compound & space group & case & method & remark & result \\
\hline
wurtzite aluminum nitride & - & Be–vacancy complex (Be_Al–V_N), lowest-energy configuration for each charge state & HSE06 & not checked against measurements & relaxation volume (charge 0) -4.9 Å³; slope of the formation energy with tensile biaxial strain in the (001) plane (charge 0) 67 meV/%; slope of the formation energy with tensile strain under uniaxial stress along [100] (charge 0, minimum over orientations) 1 meV/%; slope of the formation energy with tensile strain under uniaxial stress along [100] (charge 0, maximum over orientations) 70 meV/% \\
vanadium trialuminide & I4/mmm & D0₂₂, (010)[100] shear, other stress components relaxed & r2SCAN & - & volume change (at 1.4% shear strain) 0.0 %; volume change (at 3.5% shear strain) 0.2 %; volume change (at 7% shear strain) 0.6 %; volume change (at 10.5% shear strain) 1.3 %; volume change (at 14% shear strain) 2.3 %; volume change (at 17.5% shear strain) 3.5 % \\
MgZn7Se8 & F-43m & P-for-Zn substitution, ordered alloy, 24g Wyckoff site, 4-fold Se coordination, average bond length 2.46 Å & HSE06 & - & distance from the P atom to its nearest neighbour, Se (charge +3) 2.25 Å; displacement of the P atom from the lattice site (charge +3) 0.00 Å; distance from the P atom to its nearest neighbour, Se (charge +2) 2.34 Å; displacement of the P atom from the lattice site (charge +2) 0.01 Å; distance from the P atom to its nearest neighbour, Se (charge +1) 2.41 Å; displacement of the P atom from the lattice site (charge +1) 0.08 Å \\
C & Fd-3m & Fe on C's site, charge +1, spin 1/2, about D2d symmetry, nucleus: Fe with 4 C at 1.75 Å, part of the defect and with the most spin & r²SCAN on HSE06 geometries & transition-metal guests' couplings missed their lab check; the orbital term is left out, and may be large & isotropic ⁵⁷Fe hyperfine coupling a 4.48 MHz; axial ⁵⁷Fe hyperfine coupling b (A∥ = a + 2b) 19.3 MHz \\
c-indium sesquioxide & - & Au-for-In substitution, indium site having 6 oxygen neighbours, mean distance 2.18 Å, excess of spin-up over spin-down worth 0 μB at charge +2 and 1 μB at charge +1 & HISS + one-dimensional multiphonon theory with HSE06 coupling & one charge is never the lowest (negative U); the carrier changes its orbital on the way; the host also self-traps holes; other routes probably dominate; the repulsion is overstated; such values missed their lab check badly, and real capture can be far faster & direct multiphonon capture cross-section at 300 K (hole capture at charge +1) 8.9e-22 cm² \\
clean MgO(100) slab & - & band of the symmetric C-H stretch of CH3 bonded to Mg and Si (one mode per cell) at the reacting site after the step SiMe3(NMe2) → SiMe3* + NMe2*, 1.4 nm² supercell & rev-vdW-DF2 & not checked against measurements; the product may have lower forms & infrared intensity (per cell, field normal to the surface) 0.5 km/mol \\
NiAl (CsCl prototype), Σ3 (111)[1-10] symmetric tilt grain boundary, Ta on Al site & - & replacing Al at the most open boundary site, coverage of one solute atom per 0.57 nm² & r2SCAN & not checked against measurements & segregation energy from a substitutional site in bulk NiAl (negative if bound) -0.72 eV \\
hydroxylated w-ZnO(0001) with a bridging OH coverage of 5.6 nm⁻² & - & C atom (bonded to 3 H and N; C-N 1.46 Å; one of 4 alike) of intact adsorbed Hf(NMe2)4, adsorption density 0.92 nm⁻² & r²SCAN ΔSCF on r²SCAN+rVV10 geometries & not checked against measurements; the slab has an unscreened polarization field; a bond of the surface opens & core-level C 1s binding-energy shift (relative to C bonded to 3 H and N in gaseous Hf(NMe2)4, a mean over 8 such atoms) -2.38 eV; initial-state part of the C 1s shift (relative to C bonded to 3 H and N in gaseous Hf(NMe2)4, a mean over 8 such atoms) -0.99 eV; final-state (screening) part of the C 1s shift (relative to C bonded to 3 H and N in gaseous Hf(NMe2)4, a mean over 8 such atoms) -1.39 eV \\
amorphous In-Zn mixed oxide with a molar In-to-Zn ratio of 5:1 & - & In atom (neighbours O at 2.07, 2.08, 2.12, 2.19 and 2.28 Å; nearest metal In at 3.18 Å; 2.79 Å from the defect) at interstitial H (charge +1; as a hydroxyl; nearest metals In at 2.4 Å, In at 2.6 Å, Zn at 2.8 Å, In at 2.8 Å and In at 2.8 Å) & r2SCAN & such values missed their lab check, which had only other elements; a learned potential made the glass; the sign means little, as η is near 1 & quadrupole coupling C_Q of ¹¹⁵In 127 MHz; field-gradient asymmetry η 0.96 \\
reaction H2* → 2 H* on Al-terminated γ-TiAl(110) precovered with 11.0 Cl per nm² & - & 1.37 nm² surface supercell & rev-vdW-DF2 & this method missed its lab check on clean surfaces' barriers; the surface itself rearranges; the layer rearranges into a lower form than its reference; the layer has a lower arrangement that the search missed; the barrier may be too high, as the path starts above the reactants' lowest state; counts from the reactant's rearranged layer; the top may be too high, as its layer is in a higher form than the reactant's; may include a further rebuilding of the surface; the layer is metastable; the saddle is mainly another motion than the bond's breaking & activation barrier from the adsorbed reactant 1.60 eV \\
ZrO2 (polar orthorhombic, No. 29) doped with Ca and Nb on 6.25% and 12.5% of the cation sites respectively & - & all stresses relaxed to zero, one SQS model Zr26Nb4Ca2O64, homogeneous (not domain-wall) switching with polar and spacer layers swapped & r²SCAN+rVV10 & - & mean travel of the anions relative to the cations 0.555 Å; effective charge of an anion over its travel -1.99 e \\
pristine Ir(111) & - & F atom (bonded to Ir of the surface) of reacted SF4 (split into F3S (on Ir) and F (on Ir)), adsorption density 0.98 nm⁻² & PBEsol ΔSCF on r²SCAN+rVV10 geometries & not checked against measurements; other products may be lower & core-level F 1s binding-energy shift (relative to F bonded to S in gaseous SF4, a mean over 4 such atoms, after adding the adsorbate-free surface's work function) -6.35 eV \\